DFT results

| Crystal | Space group | Theory | Result |
|---|---|---|---|
| TaCoAu | Cmcm | r²SCAN | largest spin magnetic moment in an atom-centered sphere 1.17 μB |
| SrBi2FeO6 | R3, no. 146 | r2SCAN+U | bulk modulus K 114 GPa |
| CrCo2Ni | P4/mmm, no. 123 | r²SCAN | V_zz(Cr) -0.19 ×10²¹ V/m²; asymmetry parameter η of the Cr EFG tensor 0.00; magnitude of the Cr quadrupole coupling constant 0.677 MHz; position of the highest-frequency peak in the chromium NQR spectrum 0.339 MHz; V_zz(Co) -1.41 ×10²¹ V/m²; asymmetry parameter η of the Co EFG tensor 0.29 |
| Cs2TlHCl6 | I4mm | r2SCAN+rVV10 | ab-plane effective electron mass 0.65 m_e; electron effective mass m_e* along the c direction 0.60 m_e |